Simulation summary

DFT (r2SCAN) gives TiVW6 (P4/mmm) a mean Bader atomic volume of titanium of 9.3 Å^3, a mean Bader atomic volume of vanadium of 10.1 Å^3 and a mean Bader atomic volume of tungsten of 17.4 Å^3.